Simulation summary

crystal & space group & system & functional & strain energy [meV atom⁻¹] & mean biaxial stress (tension positive) [GPa] \\
\hline
La$_{2}$Pd$_{3}$Au$_{4}$ & Fmmm, no. 69 & -3% biaxial strain in the (100) plane & PET-OMat-S (machine-learned potential) & 25.74 & -7.093 \\